Simulation summary

Within PBE, ellisite (Tl3AsS3) (remark: doubtful: it includes the strain energy of another functional's geometry) is found to have an enthalpy of formation of -0.3 eV per atom.
Within PBEsol, HfZrCN (space group P4/mmm, no. 123) is found to have an enthalpy of formation of -1.5 eV per atom.
TiNbCo4Al2 (space group R-3m, no. 166) was studied in PBE, where its enthalpy of formation equals -0.5 eV per atom.
Au2In (space group P6_3/mmc, no. 194) was studied in PW91, where its enthalpy of formation equals -0.1 eV per atom.